Relaxed structures from a DFT study of these cases:
- a 2-atom Au cluster on bare rutile TiO2(110)
- a single Au adatom on bare rutile TiO2(110)
- a 3-atom Au cluster on bare rutile TiO2(110)
- a 4-atom Au cluster on bare rutile TiO2(110)
- a 5-atom Au cluster on bare rutile TiO2(110)
- a 6-atom Au cluster on bare rutile TiO2(110)

They can include metastable forms and reference structures, such as a clean host or a free molecule. Learned potentials proposed many of the starting structures, and made any amorphous part.

A slab (Au3H12O78Ti36, net moment 1 μB), relaxed in PBEsol with the first 54 atoms held:
129
Lattice="10.9719 0 0 3.3121 10.4601 0 0 0 28.6" pbc="T T F"
H 0.693 0.504 2
H 3.074 2.247 2
H 5.455 3.991 2
H 7.836 5.734 2
H 10.216 7.477 2
H 12.597 9.221 2
H 6.2 1.511 2.433
O 2.484 1.582 2.391
O 4.865 3.325 2.391
H 8.581 3.255 2.433
H 10.962 4.998 2.433
O 7.245 5.068 2.391
H 2.371 6.741 2.433
O 9.626 6.812 2.391
H 4.751 8.485 2.433
O 12.007 8.555 2.391
H 7.132 10.228 2.433
O 3.415 10.298 2.391
O 6.676 0.872 3.001
O 9.057 2.615 3.001
O 11.438 4.358 3.001
O 2.846 6.102 3.001
O 5.227 7.845 3.001
O 7.608 9.588 3.001
Ti 0 0 4.27
Ti 5.486 0 4.27
O 9.032 0.152 4.27
O 4.321 1.591 4.27
Ti 2.381 1.743 4.27
Ti 7.867 1.743 4.27
O 11.413 1.895 4.27
O 6.701 3.335 4.27
Ti 4.761 3.487 4.27
Ti 10.247 3.487 4.27
O 2.821 3.639 4.27
O 9.082 5.078 4.27
Ti 1.656 5.23 4.27
Ti 7.142 5.23 4.27
O 5.202 5.382 4.27
O 11.463 6.822 4.27
Ti 4.037 6.973 4.27
Ti 9.523 6.973 4.27
O 7.583 7.125 4.27
O 2.871 8.565 4.27
Ti 6.417 8.717 4.27
Ti 11.903 8.717 4.27
O 9.964 8.869 4.27
O 5.252 10.308 4.27
O 6.676 0.872 5.538
O 9.057 2.615 5.538
O 11.438 4.358 5.538
O 2.846 6.102 5.538
O 5.227 7.845 5.538
O 7.608 9.588 5.538
O 2.407 1.734 6.304
O 4.783 3.474 6.305
O 7.17 5.222 6.304
O 9.559 6.964 6.31
O 11.91 8.689 6.312
O 3.33 10.443 6.298
Ti 1.245 0.789 7.446
Ti 6.035 4.308 7.442
O 4.741 1.027 7.548
O 11.022 2.437 7.541
Ti 3.638 2.55 7.466
O 7.129 2.773 7.547
O 2.433 4.179 7.54
O 4.818 5.928 7.539
Ti 8.435 6.056 7.496
O 7.188 7.675 7.548
Ti 10.762 7.765 7.546
Ti 13.122 9.499 7.459
O 5.675 9.74 7.548
O 8.639 0.699 7.55
O 9.511 4.502 7.559
O 11.893 6.248 7.583
O 3.298 7.993 7.56
O 9.57 9.419 7.57
Ti 6.723 0.826 7.684
Ti 9.107 2.559 7.661
Ti 11.493 4.293 7.656
Ti 2.897 6.045 7.684
Ti 5.274 7.785 7.66
Ti 7.659 9.53 7.656
O 0.032 0.007 8.816
O 2.401 1.738 8.844
O 4.778 3.48 8.846
O 7.145 5.213 8.841
O 9.512 6.944 8.836
O 11.94 8.726 8.839
O 6.677 0.903 9.529
O 9.074 2.592 9.531
O 11.485 4.301 9.525
O 2.915 6.04 9.531
O 5.251 7.814 9.531
O 7.606 9.598 9.523
Ti 2.397 1.728 10.633
Ti 4.781 3.476 10.633
Ti 7.165 5.223 10.631
Ti 3.334 10.448 10.601
O 11.461 6.814 10.744
Ti 11.926 8.711 10.692
Ti 9.549 6.959 10.753
O 9.984 8.829 10.751
O 9.109 0.132 10.877
O 9.048 5.067 10.93
O 7.593 7.058 10.938
O 2.905 8.604 10.867
O 4.322 1.619 10.986
Ti 7.897 1.764 10.979
O 11.477 1.853 10.971
O 6.68 3.345 10.991
Ti 10.267 3.464 10.99
O 2.875 3.592 10.996
Ti 1.659 5.182 10.955
O 5.234 5.321 11
Ti 4.09 6.963 10.979
Ti 6.431 8.705 10.988
O 5.261 10.343 10.961
Ti 8.78 10.441 10.953
O 6.76 0.762 12.11
O 9.08 2.588 12.067
O 11.442 4.38 12.055
O 2.793 6.18 12.111
O 5.234 7.842 12.066
O 7.654 9.553 12.053
Au 12.501 7.539 13.278
Au 10.985 9.607 13.283
Au 9.838 7.176 13.447

A slab (Au3H12O78Ti36, net moment 1 μB), relaxed in rev-vdW-DF2 with the first 54 atoms held:
129
Lattice="10.9719 0 0 3.3121 10.4601 0 0 0 28.6" pbc="T T F"
H 0.693 0.504 2
H 3.074 2.247 2
H 5.455 3.991 2
H 7.836 5.734 2
H 10.216 7.477 2
H 12.597 9.221 2
H 6.2 1.511 2.433
O 2.484 1.582 2.391
O 4.865 3.325 2.391
H 8.581 3.255 2.433
H 10.962 4.998 2.433
O 7.245 5.068 2.391
H 2.371 6.741 2.433
O 9.626 6.812 2.391
H 4.751 8.485 2.433
O 12.007 8.555 2.391
H 7.132 10.228 2.433
O 3.415 10.298 2.391
O 6.676 0.872 3.001
O 9.057 2.615 3.001
O 11.438 4.358 3.001
O 2.846 6.102 3.001
O 5.227 7.845 3.001
O 7.608 9.588 3.001
Ti 0 0 4.27
Ti 5.486 0 4.27
O 9.032 0.152 4.27
O 4.321 1.591 4.27
Ti 2.381 1.743 4.27
Ti 7.867 1.743 4.27
O 11.413 1.895 4.27
O 6.701 3.335 4.27
Ti 4.761 3.487 4.27
Ti 10.247 3.487 4.27
O 2.821 3.639 4.27
O 9.082 5.078 4.27
Ti 1.656 5.23 4.27
Ti 7.142 5.23 4.27
O 5.202 5.382 4.27
O 11.463 6.822 4.27
Ti 4.037 6.973 4.27
Ti 9.523 6.973 4.27
O 7.583 7.125 4.27
O 2.871 8.565 4.27
Ti 6.417 8.717 4.27
Ti 11.903 8.717 4.27
O 9.964 8.869 4.27
O 5.252 10.308 4.27
O 6.676 0.872 5.538
O 9.057 2.615 5.538
O 11.438 4.358 5.538
O 2.846 6.102 5.538
O 5.227 7.845 5.538
O 7.608 9.588 5.538
O 2.404 1.735 6.319
O 4.781 3.475 6.319
O 7.17 5.225 6.319
O 9.554 6.967 6.327
O 11.908 8.693 6.329
O 3.328 10.445 6.314
Ti 1.216 0.828 7.469
Ti 3.609 2.588 7.488
Ti 6.006 4.348 7.464
Ti 8.405 6.096 7.521
Ti 13.093 9.539 7.483
O 8.639 0.699 7.575
O 4.738 1.03 7.574
O 11.021 2.437 7.565
O 7.126 2.776 7.574
O 2.432 4.179 7.563
O 9.507 4.506 7.587
O 4.817 5.928 7.562
O 11.888 6.252 7.607
O 7.187 7.675 7.574
Ti 10.732 7.805 7.566
O 3.295 7.998 7.588
O 9.569 9.419 7.593
O 5.671 9.744 7.576
Ti 6.7 0.856 7.715
Ti 9.084 2.589 7.696
Ti 11.47 4.324 7.69
Ti 2.874 6.076 7.715
Ti 5.253 7.815 7.696
Ti 7.636 9.561 7.69
O 0.029 0.007 8.856
O 2.398 1.74 8.882
O 4.776 3.482 8.882
O 7.142 5.215 8.878
O 9.513 6.949 8.878
O 11.937 8.726 8.878
O 6.675 0.903 9.569
O 9.07 2.597 9.574
O 11.48 4.309 9.567
O 2.907 6.048 9.57
O 5.246 7.819 9.574
O 7.605 9.6 9.566
Ti 3.331 10.447 10.649
Ti 2.395 1.728 10.678
Ti 4.78 3.476 10.678
Ti 7.162 5.223 10.675
Ti 11.923 8.71 10.736
O 11.464 6.818 10.815
Ti 9.547 6.96 10.803
O 9.985 8.835 10.822
O 9.101 0.133 10.935
O 2.9 8.601 10.925
O 4.319 1.618 11.035
Ti 7.892 1.761 11.039
O 11.471 1.855 11.023
O 6.68 3.345 11.04
O 2.872 3.594 11.045
O 9.049 5.068 10.976
Ti 1.66 5.182 11.012
O 5.232 5.324 11.048
Ti 4.085 6.961 11.038
O 7.59 7.063 10.986
O 5.258 10.341 11.012
Ti 8.779 10.444 11.011
Ti 10.265 3.463 11.051
Ti 6.428 8.705 11.051
O 9.076 2.59 12.14
O 11.441 4.38 12.125
O 5.232 7.841 12.139
O 7.652 9.555 12.125
O 6.748 0.774 12.175
O 2.799 6.168 12.175
Au 12.519 7.546 13.418
Au 10.995 9.624 13.423
Au 9.805 7.153 13.531

A slab (Au3H12O78Ti36), relaxed in PBEsol with the first 54 atoms held:
129
Lattice="10.9719 0 0 3.3121 10.4601 0 0 0 28.6" pbc="T T F"
H 0.693 0.504 2
H 3.074 2.247 2
H 5.455 3.991 2
H 7.836 5.734 2
H 10.216 7.477 2
H 12.597 9.221 2
H 6.2 1.511 2.433
O 2.484 1.582 2.391
O 4.865 3.325 2.391
H 8.581 3.255 2.433
H 10.962 4.998 2.433
O 7.245 5.068 2.391
H 2.371 6.741 2.433
O 9.626 6.812 2.391
H 4.751 8.485 2.433
O 12.007 8.555 2.391
H 7.132 10.228 2.433
O 3.415 10.298 2.391
O 6.676 0.872 3.001
O 9.057 2.615 3.001
O 11.438 4.358 3.001
O 2.846 6.102 3.001
O 5.227 7.845 3.001
O 7.608 9.588 3.001
Ti 0 0 4.27
Ti 5.486 0 4.27
O 9.032 0.152 4.27
O 4.321 1.591 4.27
Ti 2.381 1.743 4.27
Ti 7.867 1.743 4.27
O 11.413 1.895 4.27
O 6.701 3.335 4.27
Ti 4.761 3.487 4.27
Ti 10.247 3.487 4.27
O 2.821 3.639 4.27
O 9.082 5.078 4.27
Ti 1.656 5.23 4.27
Ti 7.142 5.23 4.27
O 5.202 5.382 4.27
O 11.463 6.822 4.27
Ti 4.037 6.973 4.27
Ti 9.523 6.973 4.27
O 7.583 7.125 4.27
O 2.871 8.565 4.27
Ti 6.417 8.717 4.27
Ti 11.903 8.717 4.27
O 9.964 8.869 4.27
O 5.252 10.308 4.27
O 6.676 0.872 5.538
O 9.057 2.615 5.538
O 11.438 4.358 5.538
O 2.846 6.102 5.538
O 5.227 7.845 5.538
O 7.608 9.588 5.538
O 2.403 1.729 6.31
O 4.784 3.472 6.306
O 7.169 5.22 6.31
O 9.545 6.96 6.316
O 11.92 8.699 6.31
O 3.335 10.446 6.306
Ti 1.224 0.856 7.475
Ti 3.593 2.591 7.474
Ti 5.977 4.337 7.456
Ti 8.36 6.082 7.473
O 7.191 7.661 7.548
Ti 10.741 7.825 7.473
O 9.582 9.412 7.548
Ti 13.123 9.571 7.456
O 8.641 0.692 7.552
Ti 6.696 0.852 7.632
O 4.743 1.027 7.571
O 11.023 2.435 7.558
Ti 9.08 2.596 7.633
O 7.126 2.77 7.566
O 2.434 4.181 7.558
O 9.497 4.511 7.561
O 4.815 5.925 7.552
Ti 2.867 6.082 7.632
O 11.888 6.262 7.561
Ti 5.25 7.827 7.633
O 3.292 7.997 7.565
O 5.673 9.742 7.571
Ti 11.456 4.343 7.678
Ti 7.632 9.565 7.678
O 2.397 1.735 8.848
O 4.794 3.491 8.828
O 3.312 10.44 8.828
O 7.164 5.226 8.861
O 9.539 6.965 8.864
O 11.914 8.704 8.861
O 6.691 0.843 9.544
O 9.083 2.608 9.544
O 11.428 4.381 9.538
O 2.855 6.082 9.544
O 5.259 7.829 9.544
O 7.658 9.53 9.538
Ti 4.785 3.477 10.612
Ti 7.158 5.214 10.647
Ti 11.926 8.706 10.647
Ti 3.327 10.444 10.612
Ti 2.4 1.73 10.662
Ti 9.542 6.961 10.652
Ti 5.559 0.003 10.949
O 4.34 1.632 10.88
O 11.434 1.826 10.887
O 2.893 3.607 10.887
Ti 1.707 5.263 10.949
O 5.22 10.311 10.88
O 9.063 0.088 10.976
Ti 7.888 1.73 10.992
O 6.71 3.37 10.97
Ti 10.216 3.459 10.951
O 9.091 5.106 11.011
O 5.266 5.342 10.976
O 11.445 6.831 11.011
Ti 4.057 6.96 10.992
O 7.639 7.087 11.017
O 2.847 8.575 10.97
Ti 6.408 8.658 10.951
O 9.995 8.812 11.017
O 6.682 0.867 12.07
O 9.09 2.594 12.07
O 11.565 4.197 12.11
O 2.869 6.073 12.07
O 5.242 7.847 12.07
O 7.518 9.724 12.109
Au 3.222 0.608 13.361
Au 1.578 2.854 13.364
Au 2.401 1.73 15.496

A slab (Au3H12O78Ti36), relaxed in rev-vdW-DF2 with the first 54 atoms held:
129
Lattice="10.9719 0 0 3.3121 10.4601 0 0 0 28.6" pbc="T T F"
H 0.693 0.504 2
H 3.074 2.247 2
H 5.455 3.991 2
H 7.836 5.734 2
H 10.216 7.477 2
H 12.597 9.221 2
H 6.2 1.511 2.433
O 2.484 1.582 2.391
O 4.865 3.325 2.391
H 8.581 3.255 2.433
H 10.962 4.998 2.433
O 7.245 5.068 2.391
H 2.371 6.741 2.433
O 9.626 6.812 2.391
H 4.751 8.485 2.433
O 12.007 8.555 2.391
H 7.132 10.228 2.433
O 3.415 10.298 2.391
O 6.676 0.872 3.001
O 9.057 2.615 3.001
O 11.438 4.358 3.001
O 2.846 6.102 3.001
O 5.227 7.845 3.001
O 7.608 9.588 3.001
Ti 0 0 4.27
Ti 5.486 0 4.27
O 9.032 0.152 4.27
O 4.321 1.591 4.27
Ti 2.381 1.743 4.27
Ti 7.867 1.743 4.27
O 11.413 1.895 4.27
O 6.701 3.335 4.27
Ti 4.761 3.487 4.27
Ti 10.247 3.487 4.27
O 2.821 3.639 4.27
O 9.082 5.078 4.27
Ti 1.656 5.23 4.27
Ti 7.142 5.23 4.27
O 5.202 5.382 4.27
O 11.463 6.822 4.27
Ti 4.037 6.973 4.27
Ti 9.523 6.973 4.27
O 7.583 7.125 4.27
O 2.871 8.565 4.27
Ti 6.417 8.717 4.27
Ti 11.903 8.717 4.27
O 9.964 8.869 4.27
O 5.252 10.308 4.27
O 6.676 0.872 5.538
O 9.057 2.615 5.538
O 11.438 4.358 5.538
O 2.846 6.102 5.538
O 5.227 7.845 5.538
O 7.608 9.588 5.538
O 2.401 1.732 6.319
O 4.783 3.476 6.318
O 7.167 5.222 6.323
O 9.543 6.962 6.328
O 11.919 8.701 6.323
O 3.331 10.447 6.318
Ti 1.209 0.87 7.49
Ti 3.583 2.61 7.49
Ti 5.965 4.357 7.481
Ti 8.348 6.099 7.494
Ti 10.728 7.842 7.494
Ti 13.108 9.587 7.481
O 8.639 0.695 7.577
O 4.74 1.032 7.596
O 11.021 2.438 7.582
O 7.122 2.775 7.591
O 2.433 4.183 7.582
O 9.495 4.516 7.587
O 4.813 5.928 7.577
O 11.884 6.266 7.587
O 7.189 7.664 7.573
O 3.288 8.002 7.591
O 9.579 9.414 7.573
O 5.669 9.747 7.596
Ti 6.686 0.867 7.67
Ti 9.069 2.611 7.671
Ti 11.448 4.354 7.712
Ti 2.856 6.096 7.67
Ti 5.239 7.841 7.671
Ti 7.623 9.578 7.713
O 2.394 1.739 8.877
O 4.789 3.493 8.865
O 7.161 5.23 8.897
O 9.536 6.969 8.899
O 11.911 8.708 8.897
O 3.311 10.446 8.865
O 6.691 0.848 9.587
O 9.078 2.612 9.587
O 11.429 4.38 9.581
O 2.853 6.088 9.587
O 5.255 7.832 9.587
O 7.652 9.539 9.581
Ti 2.397 1.734 10.689
Ti 4.782 3.48 10.656
Ti 7.156 5.219 10.692
Ti 9.539 6.964 10.695
Ti 11.921 8.709 10.692
Ti 3.324 10.447 10.656
O 4.333 1.629 10.934
O 11.434 1.836 10.941
O 2.883 3.609 10.941
O 5.224 10.316 10.934
Ti 5.551 0.007 11.01
O 9.061 0.097 11.027
O 6.707 3.369 11.02
Ti 10.218 3.461 11.011
Ti 1.703 5.26 11.011
O 5.258 5.347 11.027
O 2.849 8.579 11.02
Ti 6.405 8.667 11.011
Ti 7.884 1.734 11.056
O 9.088 5.107 11.06
O 11.445 6.833 11.06
Ti 4.054 6.963 11.056
O 7.634 7.093 11.067
O 9.991 8.819 11.066
O 6.676 0.871 12.142
O 9.089 2.597 12.142
O 2.866 6.074 12.142
O 5.24 7.855 12.142
O 11.553 4.213 12.182
O 7.524 9.716 12.181
Au 3.237 0.587 13.497
Au 1.556 2.882 13.499
Au 2.398 1.734 15.641

A slab (Au4H12O78Ti36), relaxed in r2SCAN+rVV10 with the first 54 atoms held:
130
Lattice="10.9719 0 0 3.3121 10.4601 0 0 0 28.6" pbc="T T F"
H 0.693 0.504 2
H 3.074 2.247 2
H 5.455 3.991 2
H 7.836 5.734 2
H 10.216 7.477 2
H 12.597 9.221 2
H 6.2 1.511 2.433
O 2.484 1.582 2.391
O 4.865 3.325 2.391
H 8.581 3.255 2.433
H 10.962 4.998 2.433
O 7.245 5.068 2.391
H 2.371 6.741 2.433
O 9.626 6.812 2.391
H 4.751 8.485 2.433
O 12.007 8.555 2.391
H 7.132 10.228 2.433
O 3.415 10.298 2.391
O 6.676 0.872 3.001
O 9.057 2.615 3.001
O 11.438 4.358 3.001
O 2.846 6.102 3.001
O 5.227 7.845 3.001
O 7.608 9.588 3.001
Ti 0 0 4.27
Ti 5.486 0 4.27
O 9.032 0.152 4.27
O 4.321 1.591 4.27
Ti 2.381 1.743 4.27
Ti 7.867 1.743 4.27
O 11.413 1.895 4.27
O 6.701 3.335 4.27
Ti 4.761 3.487 4.27
Ti 10.247 3.487 4.27
O 2.821 3.639 4.27
O 9.082 5.078 4.27
Ti 1.656 5.23 4.27
Ti 7.142 5.23 4.27
O 5.202 5.382 4.27
O 11.463 6.822 4.27
Ti 4.037 6.973 4.27
Ti 9.523 6.973 4.27
O 7.583 7.125 4.27
O 2.871 8.565 4.27
Ti 6.417 8.717 4.27
Ti 11.903 8.717 4.27
O 9.964 8.869 4.27
O 5.252 10.308 4.27
O 6.676 0.872 5.538
O 9.057 2.615 5.538
O 11.438 4.358 5.538
O 2.846 6.102 5.538
O 5.227 7.845 5.538
O 7.608 9.588 5.538
O 2.41 1.719 6.323
O 4.773 3.45 6.304
O 7.169 5.21 6.295
O 9.552 6.951 6.304
O 11.932 8.692 6.295
O 3.361 10.446 6.304
Ti 5.987 4.268 7.423
Ti 13.182 9.545 7.424
O 8.646 0.689 7.518
Ti 1.296 0.829 7.549
O 11.026 2.438 7.539
Ti 3.601 2.507 7.548
O 2.431 4.184 7.544
O 4.811 5.92 7.524
Ti 8.395 6.019 7.461
O 7.197 7.657 7.527
Ti 10.786 7.777 7.463
O 9.586 9.404 7.523
Ti 6.733 0.805 7.64
O 4.757 1.017 7.58
O 7.124 2.761 7.563
O 9.507 4.509 7.561
O 11.89 6.252 7.567
O 3.299 7.993 7.57
O 5.679 9.727 7.585
Ti 9.105 2.556 7.685
Ti 11.499 4.289 7.652
Ti 2.9 6.048 7.666
Ti 5.281 7.78 7.656
Ti 7.664 9.516 7.669
O 10.946 0.006 8.826
O 4.775 3.52 8.826
O 7.156 5.226 8.832
O 9.539 6.966 8.838
O 11.915 8.713 8.834
O 2.401 1.733 8.873
O 6.746 0.815 9.514
O 9.094 2.572 9.52
O 11.459 4.316 9.525
O 2.886 6.056 9.535
O 5.28 7.77 9.523
O 7.684 9.514 9.51
Ti 4.794 3.451 10.617
Ti 7.162 5.205 10.619
Ti 9.554 6.948 10.63
Ti 11.934 8.699 10.622
Ti 3.347 10.423 10.619
O 4.391 1.613 10.792
O 5.223 10.255 10.772
Ti 2.401 1.718 10.88
O 6.708 3.346 10.914
O 9.085 5.089 10.941
O 11.466 6.833 10.941
O 2.871 8.569 10.923
O 9.077 0.079 10.979
Ti 7.87 1.684 10.967
O 11.463 1.82 10.979
Ti 10.316 3.506 10.96
O 2.889 3.568 10.987
Ti 1.71 5.231 10.996
O 5.275 5.326 10.982
Ti 4.075 6.935 10.999
O 7.651 7.066 10.982
Ti 6.427 8.655 10.959
O 10.014 8.797 10.982
Ti 8.84 10.424 10.95
O 6.686 0.858 12.05
O 9.053 2.61 12.071
O 11.464 4.347 12.053
O 2.877 6.085 12.076
O 5.255 7.846 12.063
O 7.576 9.655 12.06
Au 3.063 0.791 13.235
Au 9.707 2.658 14.027
Au 1.332 2.093 14.487
Au 10.638 2.891 16.359

A slab (Au4H12O78Ti36), relaxed in r2SCAN+rVV10 with the first 54 atoms held:
130
Lattice="10.9719 0 0 3.3121 10.4601 0 0 0 28.6" pbc="T T F"
H 0.693 0.504 2
H 3.074 2.247 2
H 5.455 3.991 2
H 7.836 5.734 2
H 10.216 7.477 2
H 12.597 9.221 2
H 6.2 1.511 2.433
O 2.484 1.582 2.391
O 4.865 3.325 2.391
H 8.581 3.255 2.433
H 10.962 4.998 2.433
O 7.245 5.068 2.391
H 2.371 6.741 2.433
O 9.626 6.812 2.391
H 4.751 8.485 2.433
O 12.007 8.555 2.391
H 7.132 10.228 2.433
O 3.415 10.298 2.391
O 6.676 0.872 3.001
O 9.057 2.615 3.001
O 11.438 4.358 3.001
O 2.846 6.102 3.001
O 5.227 7.845 3.001
O 7.608 9.588 3.001
Ti 0 0 4.27
Ti 5.486 0 4.27
O 9.032 0.152 4.27
O 4.321 1.591 4.27
Ti 2.381 1.743 4.27
Ti 7.867 1.743 4.27
O 11.413 1.895 4.27
O 6.701 3.335 4.27
Ti 4.761 3.487 4.27
Ti 10.247 3.487 4.27
O 2.821 3.639 4.27
O 9.082 5.078 4.27
Ti 1.656 5.23 4.27
Ti 7.142 5.23 4.27
O 5.202 5.382 4.27
O 11.463 6.822 4.27
Ti 4.037 6.973 4.27
Ti 9.523 6.973 4.27
O 7.583 7.125 4.27
O 2.871 8.565 4.27
Ti 6.417 8.717 4.27
Ti 11.903 8.717 4.27
O 9.964 8.869 4.27
O 5.252 10.308 4.27
O 6.676 0.872 5.538
O 9.057 2.615 5.538
O 11.438 4.358 5.538
O 2.846 6.102 5.538
O 5.227 7.845 5.538
O 7.608 9.588 5.538
O 2.393 1.725 6.3
O 4.781 3.475 6.299
O 7.159 5.216 6.305
O 9.541 6.959 6.29
O 11.943 8.716 6.295
O 3.336 10.443 6.307
Ti 3.574 2.554 7.42
Ti 10.791 7.838 7.409
O 2.424 4.176 7.54
Ti 5.997 4.296 7.464
O 4.817 5.926 7.543
Ti 8.399 6.047 7.457
O 7.194 7.668 7.543
O 9.572 9.414 7.543
O 8.635 0.703 7.561
Ti 1.19 0.776 7.554
O 4.735 1.021 7.552
O 11.02 2.453 7.551
Ti 9.107 2.559 7.643
O 7.123 2.777 7.553
Ti 11.485 4.326 7.649
O 9.502 4.515 7.554
O 11.885 6.255 7.557
Ti 5.278 7.785 7.639
O 3.298 7.989 7.577
Ti 7.641 9.553 7.648
Ti 13.196 9.582 7.565
O 5.689 9.736 7.565
Ti 6.697 0.84 7.684
Ti 2.879 6.076 7.684
O 0.036 0.001 8.828
O 2.413 1.75 8.844
O 4.777 3.481 8.843
O 7.153 5.221 8.848
O 9.524 6.96 8.817
O 11.895 8.696 8.813
O 6.659 0.89 9.525
O 9.065 2.62 9.525
O 11.464 4.347 9.536
O 2.891 6.033 9.527
O 5.271 7.802 9.529
O 7.642 9.57 9.538
Ti 2.396 1.73 10.632
Ti 4.776 3.475 10.627
Ti 7.164 5.221 10.636
Ti 9.546 6.967 10.598
Ti 11.935 8.714 10.613
O 9.063 0.115 10.787
O 2.871 8.567 10.779
Ti 7.917 1.771 10.944
O 11.485 1.878 10.932
O 11.438 6.827 10.879
Ti 4.106 6.981 10.943
O 9.99 8.806 10.892
O 5.286 10.347 10.922
O 4.333 1.622 10.986
O 6.689 3.35 10.982
Ti 10.268 3.487 10.984
O 2.88 3.604 10.996
O 9.062 5.093 10.955
Ti 1.651 5.193 10.976
O 5.24 5.33 10.994
O 7.619 7.065 10.97
Ti 6.449 8.701 10.984
Ti 8.784 10.431 10.976
Ti 3.336 10.451 10.978
O 6.791 0.75 12.107
O 9.085 2.577 12.054
O 11.453 4.363 12.07
O 2.788 6.214 12.107
O 5.221 7.853 12.055
O 7.64 9.571 12.071
Au 12.863 7.624 13.419
Au 11.179 9.93 13.42
Au 13.985 10.21 13.459
Au 11.849 8.65 15.546

A slab (Au4H12O78Ti36), relaxed in r2SCAN+rVV10 with the first 54 atoms held:
130
Lattice="10.9719 0 0 3.3121 10.4601 0 0 0 28.6" pbc="T T F"
H 0.693 0.504 2
H 3.074 2.247 2
H 5.455 3.991 2
H 7.836 5.734 2
H 10.216 7.477 2
H 12.597 9.221 2
H 6.2 1.511 2.433
O 2.484 1.582 2.391
O 4.865 3.325 2.391
H 8.581 3.255 2.433
H 10.962 4.998 2.433
O 7.245 5.068 2.391
H 2.371 6.741 2.433
O 9.626 6.812 2.391
H 4.751 8.485 2.433
O 12.007 8.555 2.391
H 7.132 10.228 2.433
O 3.415 10.298 2.391
O 6.676 0.872 3.001
O 9.057 2.615 3.001
O 11.438 4.358 3.001
O 2.846 6.102 3.001
O 5.227 7.845 3.001
O 7.608 9.588 3.001
Ti 0 0 4.27
Ti 5.486 0 4.27
O 9.032 0.152 4.27
O 4.321 1.591 4.27
Ti 2.381 1.743 4.27
Ti 7.867 1.743 4.27
O 11.413 1.895 4.27
O 6.701 3.335 4.27
Ti 4.761 3.487 4.27
Ti 10.247 3.487 4.27
O 2.821 3.639 4.27
O 9.082 5.078 4.27
Ti 1.656 5.23 4.27
Ti 7.142 5.23 4.27
O 5.202 5.382 4.27
O 11.463 6.822 4.27
Ti 4.037 6.973 4.27
Ti 9.523 6.973 4.27
O 7.583 7.125 4.27
O 2.871 8.565 4.27
Ti 6.417 8.717 4.27
Ti 11.903 8.717 4.27
O 9.964 8.869 4.27
O 5.252 10.308 4.27
O 6.676 0.872 5.538
O 9.057 2.615 5.538
O 11.438 4.358 5.538
O 2.846 6.102 5.538
O 5.227 7.845 5.538
O 7.608 9.588 5.538
O 2.421 1.739 6.302
O 4.788 3.473 6.319
O 7.145 5.207 6.311
O 9.541 6.961 6.298
O 11.924 8.702 6.304
O 3.335 10.443 6.296
Ti 1.265 0.835 7.426
Ti 8.365 6.026 7.436
O 8.643 0.69 7.538
O 11.029 2.437 7.534
Ti 3.665 2.572 7.527
O 2.425 4.182 7.546
Ti 5.98 4.273 7.534
O 9.502 4.513 7.545
O 11.879 6.257 7.548
O 7.191 7.668 7.548
Ti 10.77 7.77 7.46
O 9.575 9.412 7.546
Ti 13.158 9.528 7.46
O 4.746 1.022 7.572
O 7.124 2.768 7.569
Ti 11.482 4.301 7.641
O 4.811 5.932 7.559
O 3.291 8.002 7.553
O 5.678 9.745 7.553
Ti 6.733 0.805 7.658
Ti 9.095 2.57 7.688
Ti 2.9 6.045 7.664
Ti 5.274 7.804 7.674
Ti 7.651 9.539 7.677
O 2.386 1.721 8.825
O 7.178 5.229 8.843
O 9.539 6.969 8.834
O 11.92 8.707 8.837
O 3.329 10.45 8.83
O 4.768 3.479 8.871
O 6.729 0.847 9.526
O 9.091 2.583 9.516
O 11.436 4.338 9.51
O 2.85 6.088 9.515
O 5.247 7.843 9.527
O 7.642 9.556 9.533
Ti 2.405 1.729 10.617
Ti 7.167 5.236 10.641
Ti 9.542 6.963 10.623
Ti 11.928 8.698 10.628
Ti 3.34 10.448 10.617
Ti 4.835 3.457 10.814
O 4.306 1.587 10.899
O 11.457 1.836 10.947
O 6.724 3.359 10.941
O 2.806 3.569 10.903
O 9.092 5.104 10.938
O 5.273 5.358 10.881
O 11.455 6.848 10.949
O 9.083 0.093 10.968
Ti 7.864 1.671 10.967
Ti 10.32 3.505 10.957
Ti 1.687 5.241 10.963
Ti 4.069 6.97 10.99
O 7.64 7.074 10.97
O 2.861 8.586 10.95
Ti 6.426 8.706 11.013
O 10.018 8.816 10.966
O 5.234 10.322 10.958
Ti 8.799 10.422 11.003
O 6.691 0.867 12.06
O 9.106 2.579 12.072
O 11.47 4.345 12.053
O 2.874 6.075 12.053
O 5.245 7.822 12.074
O 7.622 9.576 12.08
Au 3.933 3.725 13.221
Au 8.61 3.541 13.821
Au 6.07 4.059 14.486
Au 8.091 4.764 15.979
